DFT results

| Compound | Space group | Case | Functional | Remark | Result |
|---|---|---|---|---|---|
| ScFe4As2 | P4_2/mnm, tetragonal | - | r2SCAN | - | magnetization M 1.24 μB per atom |
| MgAgCuIn | F-43m, cubic | - | PBEsol | without LO-TO splitting | highest-frequency Γ mode without LO–TO splitting 226 cm^-1 |
| γ-GaSe | R3m | Mo substituting for Ga (site 2 of 2), 1 in 14 | rVV10 | - | total spin magnetic moment of the cell 1 μB; highest spin moment of any atom 0.706 μB |
| Hf2TaSnS8 | P3m1, trigonal | substitutional La impurity at the Hf site (site 2 of 2), on 1 of 8 sublattice sites | r2SCAN+D3(BJ) | - | lattice parameter along the a axis 3.611 angstrom; unit cell dimension c 23.45 angstrom; avg. dopant–NN distance (6 neighbors) 2.744 angstrom; lattice volume change on a per-atom basis 1.606 % |
| PdNiGeSi(010) surface | Pmc2_1, orthorhombic | d_slab = 11.8 Å | r2SCAN | - | electronic density of states near the Fermi level (within about 0.2 eV) 0.462 states/eV per atom |
| YGeS | P4/nmm | (101) surface, 10.3 Å film | rMS-RPBEl | doubtful | E_vac − E_F 4.10 eV |
| Ir2Co2PtAl5 | P-1, triclinic | substitutional Ga impurity at the Al site (next to 6 Al, 3 Co, 4 Ir and 1 Pt), on 1 of 15 sublattice sites | r2SCAN+SOC | - | electronic density of states near the Fermi level (within about 0.4 eV) 0.352 states/eV per atom |
| Ba8AgAs5 | I-4 | Ge substituting for As (site 1 of 2), 20% Ge | HSE06 | - | calculated largest eigenvalue gap in the neighborhood of the Fermi level 0.547 eV; calculated energy gap between occupied and unoccupied states 0.000 eV; total spin magnetic moment of the cell 1 μB |
| GeS2 | P42/nmc | - | rev-vdW-DF2 | - | electron band mass 0.21 m₀ |
| Mg2TaN3(110) surface | C2/c, monoclinic | d_slab = 5.0 Å | BLYP | - | EA 2.35 eV |
| NaAuI3 | C2/m, monoclinic | - | r2SCAN | - | electron band mass 0.38 m₀ |
| AsO2 | Pnma, orthorhombic | sheet, 1-layer-thick film | HSE06+D3 | - | cleavage energy 0.80 J/m^2 |
| KZnP | - | (11-20) film, around 8 Å in thickness | HSE06 | - | EA 2.09 eV |
| ordered Ga0.8Al0.2As(100) surface | Imm2, orthorhombic | d_slab = 8.1 Å | optB88-vdW | - | ionization energy 5.12 eV |
| TaSn3S4Se4 | Pm, monoclinic | sheet, 2-layer slab | HISS | doubtful | E_vac − E_F 5.53 eV |
| Mg2Al2Se3Te2 | P-3m1, trigonal | sheet, 2-layer slab | GAM | - | calculated bandgap energy 1.85 eV |
| Cs2CdAsH(100) surface | P2_1/m, monoclinic | d_slab = 21.7 Å | r2SCAN | - | distance between the top and bottom atomic planes of the slab 19.27 angstrom; shortest interatomic distance d_min 1.878 angstrom |
| Ta6CN2 | P-3m1, trigonal | neutral vacancy on the Ta sublattice (site 2 of 3), 36 atoms/cell | HSE06 | - | electronic density of states near the Fermi level (within about 0.4 eV) 0.325 states/eV per atom |
| La2Cu3CdSn4 | P-4m2 | - | r2SCAN | - | lattice parameter along the a axis 4.487 angstrom; unit cell dimension c 11.24 angstrom; density ρ 7.742 g cm⁻³; mean nearest-neighbor separation 2.783 angstrom; average distance from Cd to its 4 nearest neighbors 2.776 angstrom |
| La4SnAsS2 | P2/m | P substituting for As, 1 in 4 | HSE06 | - | electronic density of states near the Fermi level (within about 0.4 eV) 0.263 states/eV per atom |
| Y2Ge2Bi | P4/mbm | neutral Ge vacancy, 30-atom cell, from the pure elements | r2SCAN+rVV10+SOC | - | E_f 0.66 eV |
| K2Hf2BrCl5 | Amm2, orthorhombic | - | MACE-MPA-0 (machine-learned potential) | - | mean atomic volume 28.7 Å³ per atom |
| BaAu3Si(11-20) surface | R3m, rhombohedral | d_slab = 10.1 Å | r2SCAN | - | calculated bandgap energy 0.00 eV |
| InGa3Al2N6 | C222, orthorhombic | - | evGW@r2SCAN | - | calculated largest eigenvalue gap in the neighborhood of the Fermi level 3.439 eV; calculated energy gap between occupied and unoccupied states 3.439 eV |
| BaScAuSe3(010) surface | P2_1/m, monoclinic | d_slab = 10.2 Å | r2SCAN | - | specific surface energy 0.48 J/m^2 |
| TaRhCuGa(110) surface | F-43m, cubic | d_slab = 4.3 Å | PBEsol | - | specific surface energy 1.96 J/m^2 |
| Ga4Se3S | C2/m | sheet, 3 layers | r2SCAN+rVV10 | - | electron band mass 0.27 m₀ |
| Ti3Ir2CuGaAl2(010) surface | Amm2, orthorhombic | d_slab = 12.4 Å | HSE06 | - | calculated bandgap energy 0.00 eV |
| Ca6SnGeO2 | Pmma | - | PBE0 | - | calculated bandgap energy 1.06 eV |
| Rb2NaRuF6 | Fm-3m, cubic | neutral F interstitial, 30 atoms/cell | HISS | - | total spin magnetic moment of the cell 2 μB; highest spin moment of any atom 0.742 μB |
| MgZn5O6 | C2/m | neutral Mg-on-Zn antisite (site 3 of 3), 36-atom cell | PBEsol | - | calculated largest eigenvalue gap in the neighborhood of the Fermi level 1.405 eV; calculated energy gap between occupied and unoccupied states 1.405 eV |
| Y5RuCu4 | - | (110) film, about 7 Å thick, with gold in place of the outermost copper | HSEsol | - | electronic density of states near the Fermi level (within about 0.2 eV) 0.606 states/eV per atom |